Calculations on a Zn atom (bonded to 4 O; 3.68 Å from the defect) at an O vacancy (charge +2; the missing O was bonded to 2 In, 1 Ga and 1 Zn; nearest metals Zn at 2.0 Å, In at 2.4 Å, Ga at 2.6 Å, In at 2.8 Å and Zn at 3.2 Å) in amorphous InGaZnO4 generated with a cooling rate of 3 K/ps with DFT-r2SCAN (remark: not checked against measurements; a learned potential made the glass; without the cell's charged background, about 0.2 eV higher per unit of positive charge; with the core hole its sign may differ) yield an initial-state Zn 1s binding energy relative to the average for zinc in the defect-free film of -0.78 eV and a defect-induced initial-state shift in the Zn 1s binding energy of the same atom of -0.18 eV.